MACE-MPA-0 (machine-learned potential) gives GaNbO4 (C2/m) (+3% biaxial strain in the (001) plane) a strain energy per atom of 19.29 meV/atom and a ⟨σ∥⟩ (tension positive) of 7.385 GPa. DFT-PBEsol gives α-Y2Si2O7 (-0.5% uniaxial strain along [001]) a strain energy per atom of 0.151 meV/atom and an applied uniaxial stress (σ > 0 for tension) of -0.805 GPa. DFT-r2SCAN predicts that CdNiF6 (R-3, rhombohedral) (+1% uniaxial strain along [0001]) has a strain energy per atom of 0.135 meV/atom and an applied uniaxial stress (σ > 0 for tension) of 0.543 GPa. DFT-PBEsol gives CrAu3 (Pm-3m) (-1% biaxial strain in the (001) plane) a strain energy per atom of 1.218 meV/atom and a ⟨σ∥⟩ (tension positive) of -1.110 GPa. MEAM (force field) predicts that A15 PdV3 (+3.38% shear strain between [001] and [110]) has a strain energy per atom of 3.277 meV/atom and a shear stress τ of 2.165 GPa. MACE-MPA-0 (machine-learned potential) gives Bi3La4Te (P2/c, monoclinic) (-1% biaxial strain in the (100) plane) a strain energy per atom of 1.602 meV/atom and a ⟨σ∥⟩ (tension positive) of -0.709 GPa. PET-OMat-S (machine-learned potential) gives Co3NiCu2 (P4mm) (-0.5% biaxial strain in the (001) plane) a strain energy per atom of 0.360 meV/atom and a ⟨σ∥⟩ (tension positive) of -1.043 GPa. PET-OMat-S (machine-learned potential) predicts that VNb15 (Cmmm, orthorhombic) (+2.25% shear strain between [001] and [100]) has a strain energy per atom of 0.035 meV/atom and a shear stress τ of 0.037 GPa. MACE-MPA-0 (machine-learned potential) gives Mo2Ta4ZrHfC6 (Pm, monoclinic) (+1.5% biaxial strain in the (010) plane) a strain energy per atom of 8.913 meV/atom and a ⟨σ∥⟩ (tension positive) of 7.510 GPa. DFT-r2SCAN predicts that Y3Ni2Ag3 (P-62m) (-2% biaxial strain in the (0001) plane) has a strain energy per atom of 6.270 meV/atom and a ⟨σ∥⟩ (tension positive) of -2.416 GPa. PET-MAD-S 1.6 (machine-learned potential) predicts that LaAgIn5 (P4/mmm) (-1.5% biaxial strain in the (001) plane) has a strain energy per atom of 1.997 meV/atom and a ⟨σ∥⟩ (tension positive) of -0.813 GPa. DFT-HSE06 predicts that CoV3 (Pm-3n, cubic) (+3% uniaxial strain along [110]) has a strain energy per atom of 9.684 meV/atom and an applied uniaxial stress (σ > 0 for tension) of 8.599 GPa. EAM (force field) predicts that FeCoNi2 (I4/mmm) (+2.4% biaxial strain in the (001) plane, other dimensions held) has a strain energy per atom of 12.70 meV/atom and a ⟨σ∥⟩ (tension positive) of 7.088 GPa. PET-OMAD-S (machine-learned potential) gives CuPdCa2P2 (P-6m2, hexagonal) (+1% biaxial strain in the (0001) plane) a strain energy per atom of 2.572 meV/atom and a ⟨σ∥⟩ (tension positive) of 2.165 GPa. PET-OMAD-S (machine-learned potential) gives HfSc5N6 (C2/m, monoclinic) (-1.5% uniaxial strain along [100]) a strain energy per atom of 3.154 meV/atom and an applied uniaxial stress (σ > 0 for tension) of -6.115 GPa. r2SCAN-L predicts that Bi2O2Te (I4/mmm) (+3% shear strain between [100] and [001]) has a strain energy per atom of 1.260 meV/atom and a shear stress τ of 0.703 GPa. MACE-MPA-0 (machine-learned potential) gives Sr3Ga3Ge2TaO14 (P321, trigonal) (+2% biaxial strain in the (0001) plane) a strain energy per atom of 4.802 meV/atom and a ⟨σ∥⟩ (tension positive) of 2.655 GPa. Stillinger-Weber (force field) gives HgZnSe2 (Cm) (+0.75% uniaxial strain along [11-20]) a strain energy per atom of 0.312 meV/atom and an applied uniaxial stress (σ > 0 for tension) of 0.531 GPa. SevenNet-l3i5+D3(BJ) (machine-learned potential) gives MgGeAs2 (I-42d, tetragonal) (-1.2% biaxial strain in the (100) plane) a strain energy per atom of 1.233 meV/atom and a ⟨σ∥⟩ (tension positive) of -0.681 GPa. vdW-DF3-opt1 predicts that CdHg3Te4 (I-42m) (+2% biaxial strain in the (100) plane) has a strain energy per atom of 2.730 meV/atom and a ⟨σ∥⟩ (tension positive) of 0.635 GPa. PET-OMat-S (machine-learned potential) gives BiInCs2Br6 (Fm-3m, cubic) (-1% biaxial strain in the (001) plane) a strain energy per atom of 0.939 meV/atom and a ⟨σ∥⟩ (tension positive) of -0.359 GPa. MACE-MPA-0 (machine-learned potential) gives Ni2CoRuSi8 (R-3m, rhombohedral) (-3% uniaxial strain along [1-100], other dimensions held) a strain energy per atom of 9.031 meV/atom and an applied uniaxial stress (σ > 0 for tension) of -7.314 GPa. Stillinger-Weber (force field) gives 6H-ZnS (P63mc) (+2% biaxial strain in the (10-10) plane, other dimensions held) a strain energy per atom of 7.572 meV/atom and a ⟨σ∥⟩ (tension positive) of 2.946 GPa. MACE-MPA-0 (machine-learned potential) predicts that CuPt5Co4 (P4/mmm, tetragonal) (+3% biaxial strain in the (001) plane, other dimensions held) has a strain energy per atom of 34.67 meV/atom and a ⟨σ∥⟩ (tension positive) of 12.50 GPa.